First-principles data

Q: What does r2SCAN+U give for rhombohedral LaFeO3?
A: The net spin moment is 0.00 μB/atom.
Experimentally, LaFeO3 (orthorhombic perovskite, Pnma) has a saturation moment per atom of 0.0088 μB (single crystal, in a saturating field, weak ferromagnetic moment of canted antiferromagnet).

Q: What does DFT-HSE06 give for CsNa2H2F (Immm)?
A: The net spin moment is 0.00 μB/atom.